DFT results

ordered Hg0.25Mg0.75Te (Amm2, No. 38) was studied in CHGNet 0.3.0 (machine-learned potential), where its lowest Γ-point phonon frequency excluding acoustic modes (imaginary reported as negative) equals 18.73 1/cm. SrGaTlS4 (P4/nbm) was studied in rMS-RPBEl, where its V/N equals 26.3 Å3/atom. Ga7AlS8 (P3m1) was studied in rVV10, where its V/N equals 22.4 Å3/atom. Within DFT (r2SCAN), CuAgB2S2Se2 (C2, No. 5) ((010) in-plane biaxial strain of +0.8%) is found to have a static dielectric constant κ of 10.0. Within rSCAN, PbFeO3 (Pm-3m, No. 221) is found to have a magnetic moment of 0.79 Bohr magnetons per atom. Within DFT (PBEsol), CsHF (C2/m, No. 12) is found to have a calculated minimum direct band gap of 5.692 eV. RbCrSe2 (R3m, No. 160) was studied in HSE12s, where its V/N equals 26.8 Å3/atom. Within hybrid DFT (HSE06), K2RbScI6 (R3, No. 146) (same cell size and shape as K2RbYI6) is found to have a calculated minimum direct band gap of 3.927 eV.